Calculated properties

Task: estimate the r2SCAN on a learned potential's geometries result for an extra N atom in amorphous Ta50Si20N30 (mean over cells) (remark: exchange with the host's own atoms wasn't searched, and may be easier; a learned potential made the glass).
Answer: average hopping distance along the lowest-barrier endless path 1.5 angstrom

Task: estimate the r2SCAN on a learned potential's geometries result for one bromine atom introduced into the amorphous Ti<sub>37</sub>Al<sub>27</sub>C<sub>36</sub> structure (mean over cells) (remark: the chain of hops may not join up in DFT; a learned potential made the glass).
Answer: average hopping distance along the lowest-barrier endless path 1.3 angstrom

Task: estimate the r2SCAN on a learned potential's geometries result for an extra F atom in amorphous Ti42C17N41 (mean over cells) (remark: a learned potential made the glass).
Answer: average hopping distance along the lowest-barrier endless path 1.5 angstrom